Calculations on a neutral Ni-on-Ge antisite in manganese nickel germanide (Mn$_{2}$Ni$_{5}$Ge) (space group Pbam) (32-atom supercell) with PBEsol yield a mean outward shift of the defect site's first shell of neighbours of -0.021 Å and a largest shift of a host atom of 0.109 Å. Calculations on a neutral N-on-C antisite in KNiAu$_{3}$C$_{6}$N$_{6}$ (space group P312) (34-atom supercell) with r2SCAN yield a mean outward shift of the defect site's first shell of neighbours of -0.075 Å and a largest shift of a host atom of 0.264 Å. With r2SCAN+D3(BJ), we obtain for a neutral Ga vacancy (site 4 of 4) in Ga4Al4Se7S (space group P3m1) (48-atom cell) a mean outward shift of the defect site's first shell of neighbours of -0.691 Å and a largest shift of a host atom of 2.312 Å. Calculations on a neutral Al-on-In antisite in beryllium indium aluminum selenide (BeInAlSe$_{4}$) (space group I-4) (56-atom supercell) with r2SCAN yield a mean outward shift of the defect site's first shell of neighbours of -0.175 Å and a largest shift of a host atom of 0.178 Å. Calculations on a neutral O vacancy in Y9In3O2 (space group P-3m1) (28-atom cell) with r2SCAN yield a mean outward shift of the defect site's first shell of neighbours of 0.034 Å and a largest shift of a host atom of 0.089 Å. Calculations on a neutral Ti-site vacancy (site 1 of 2) in HfTi$_{2}$SiO$_{8}$ (space group P2) (24-atom supercell) with r2SCAN yield a mean outward shift of the defect site's first shell of neighbours of 0.119 Å and a largest shift of a host atom of 0.289 Å. Calculations on a neutral S vacancy (site 6 of 7) in Cd5Zn3S7Se (space group P3m1) (48-atom cell) with r2SCAN yield a mean outward shift of the defect site's first shell of neighbours of -0.476 Å and a largest shift of a host atom of 0.650 Å. Calculations on a neutral Hf-site vacancy in copper hafnium bromide (Cu$_{2}$HfBr$_{6}$) (space group R-3) (36-atom supercell) with r2SCAN+D3(BJ) yield a mean outward shift of the defect site's first shell of neighbours of 0.079 Å and a largest shift of a host atom of 1.210 Å. Calculations on a neutral Au-site vacancy in rubidium copper gold chloride (Rb$_{2}$CuAuCl$_{6}$) (space group I4/mmm) (40-atom supercell) with r2SCAN yield a mean outward shift of the defect site's first shell of neighbours of 0.405 Å and a largest shift of a host atom of 0.492 Å. Calculations on a neutral vanadium-site vacancy in Zr-V-Pt compound Zr$_{2}$V$_{3}$Pt (space group P6$_{3}$/mmc) (36-atom supercell) with r2SCAN yield a mean outward shift of the defect site's first shell of neighbours of -0.074 Å and a largest shift of a host atom of 0.277 Å. Calculations on a neutral Ni-on-Hf antisite in hafnium rhodium nickel boride (Hf$_{3}$Rh$_{3}$Ni$_{2}$B) (space group P-62m) (27-atom supercell) with r2SCAN yield a mean outward shift of the defect site's first shell of neighbours of -0.072 Å and a largest shift of a host atom of 0.209 Å. With r2SCAN, we obtain for a neutral Zn-on-V antisite in VMn2Zn (space group P4/mmm) (32-atom cell) (remark: doubtful) a mean outward shift of the defect site's first shell of neighbours of 0.025 Å and a largest shift of a host atom of 0.025 Å. With r2SCAN, we obtain for a neutral W-on-As antisite (next to 3 Mo and 1 P) in ordered W$_{0.25}$Mo$_{0.75}$P$_{1.5}$As$_{0.5}$ (space group Cm) (36-atom supercell) a mean outward shift of the defect site's first shell of neighbours of 0.030 Å and a largest shift of a host atom of 0.119 Å. Calculations on a neutral Ti-site vacancy in hafnium titanium telluride (Hf$_{2}$TiTe$_{6}$) (space group P-3m1) (36-atom supercell) with r2SCAN+D3(BJ) yield a mean outward shift of the defect site's first shell of neighbours of -0.093 Å and a largest shift of a host atom of 0.610 Å. Calculations on a neutral Zn-on-Au antisite (site 1 of 3) in Sr-Au-Zn-Ga compound Sr$_{2}$Au$_{4}$Zn$_{3}$Ga (space group P-4m2) (30-atom supercell) with r2SCAN yield a mean outward shift of the defect site's first shell of neighbours of -0.051 Å and a largest shift of a host atom of 0.178 Å. With PBEsol, we obtain for a neutral Sr-on-Ca antisite (next to 4 Au, 8 Ca and 1 Sr) in Sr-Ca-Au compound SrCa$_{2}$Au (space group P4mm) (32-atom supercell) a mean outward shift of the defect site's first shell of neighbours of 0.042 Å and a largest shift of a host atom of 0.057 Å. Calculations on a neutral Fe-on-Co antisite in Fe-Co-Ga compound FeCoGa (space group I4mm) (27-atom supercell) with PBEsol yield a mean outward shift of the defect site's first shell of neighbours of 0.002 Å and a largest shift of a host atom of 0.052 Å. With r2SCAN, we obtain for a neutral Bi-on-S antisite in potassium bismuth sulfide (KBiS$_{2}$) (space group P-3m1) (36-atom supercell) a mean outward shift of the defect site's first shell of neighbours of 0.152 Å and a largest shift of a host atom of 0.272 Å. With r2SCAN, we obtain for a neutral I vacancy (6-fold site) in Cs2CuAuI6 (space group I4/mmm) (30-atom cell) a mean outward shift of the defect site's first shell of neighbours of 0.106 Å and a largest shift of a host atom of 0.387 Å. With r2SCAN, we obtain for a neutral C vacancy (next to 3 Ta and 3 Ti) in VTiTaC3 (space group P3m1) (24-atom cell) a mean outward shift of the defect site's first shell of neighbours of 0.055 Å and a largest shift of a host atom of 0.067 Å. Calculations on a neutral Y vacancy (15-fold site) in Y5AgZn2 (space group Fmmm) (32-atom cell) with r2SCAN yield a mean outward shift of the defect site's first shell of neighbours of -0.029 Å and a largest shift of a host atom of 0.468 Å. Calculations on a neutral Ti-site vacancy in sodium bismuth titanium oxide (NaBiTi$_{2}$O$_{6}$) (space group P4mm) (40-atom supercell) with r2SCAN yield a mean outward shift of the defect site's first shell of neighbours of -0.281 Å. Calculations on a neutral Ta-site vacancy in Ta-Nb-In compound TaNb$_{6}$In (space group Pm-3) (32-atom supercell) with r2SCAN yield a mean outward shift of the defect site's first shell of neighbours of -0.003 Å and a largest shift of a host atom of 0.024 Å. With r2SCAN, we obtain for a neutral Se-on-Pb antisite (next to 4 S and 2 Se) in ordered PbS$_{0.25}$Se$_{0.75}$ (space group P4/mmm) (32-atom supercell) a mean outward shift of the defect site's first shell of neighbours of -0.045 Å and a largest shift of a host atom of 0.420 Å. With r2SCAN, we obtain for a neutral Rh-on-Zn antisite in Rh-Pt-Zn compound RhPt$_{2}$Zn$_{4}$ (space group I4/mmm) (28-atom supercell) a mean outward shift of the defect site's first shell of neighbours of -0.013 Å and a largest shift of a host atom of 0.151 Å. Calculations on a neutral Au-site vacancy in Ta-Fe-Au compound TaFe$_{4}$Au (space group F-43m) (24-atom supercell) with r2SCAN yield a mean outward shift of the defect site's first shell of neighbours of -0.035 Å and a largest shift of a host atom of 0.050 Å. Calculations on a neutral Ga-site vacancy (next to 4 Sb) in ordered In$_{0.5}$Ga$_{1.5}$NSb (space group R3m) (32-atom supercell) with r2SCAN yield a mean outward shift of the defect site's first shell of neighbours of -0.337 Å and a largest shift of a host atom of 0.381 Å. Calculations on a neutral Sn-on-Si antisite (next to 3 Si and 1 Sn) in ordered Sn$_{0.0625}$Ge$_{0.0625}$Si$_{0.875}$ (space group F-43m) (32-atom supercell) with HSE06 yield a mean outward shift of the defect site's first shell of neighbours of 0.151 Å and a largest shift of a host atom of 0.153 Å. Calculations on a neutral Se-site vacancy (next to 3 Cd and 1 Mg) in Mg$_{2}$Cd$_{4}$S$_{3}$Se$_{3}$ (space group P3m1) (48-atom supercell) with r2SCAN yield a mean outward shift of the defect site's first shell of neighbours of -0.283 Å and a largest shift of a host atom of 0.503 Å. Calculations on a neutral N vacancy (site 4 of 5) in In2Al3N5 (space group R3m) (40-atom cell) with r2SCAN yield a mean outward shift of the defect site's first shell of neighbours of 0.004 Å and a largest shift of a host atom of 0.301 Å. With r2SCAN, we obtain for a neutral Nb-site vacancy (next to 1 Al, 7 Mo and 6 Nb) in Nb-Mo-Al compound Nb$_{6}$Mo$_{5}$Al (space group C2/m) (24-atom supercell) a mean outward shift of the defect site's first shell of neighbours of -0.020 Å and a largest shift of a host atom of 0.088 Å. With r2SCAN, we obtain for a neutral In-site vacancy in Au-Ag-In compound AuAg$_{6}$In$_{2}$ (space group C2/m) (36-atom supercell) a mean outward shift of the defect site's first shell of neighbours of -0.060 Å and a largest shift of a host atom of 0.119 Å.